Calculated properties

- isolated (10-11)-oriented La2O3 film with 6 cation layers, taken from the hexagonal P-3m1 structure, indices based on a 3.9 × 3.9 × 6.1 Å unit cell, 2×1 supercell, coverage of 5 H2O per 55 Å² on each side: PBEsol on r²SCAN+rVV10 geometries (remark: not checked against measurements) energy relative to bulk hexagonal (P-3m1) phase and free H2O at 0 K -241.2 meV per cation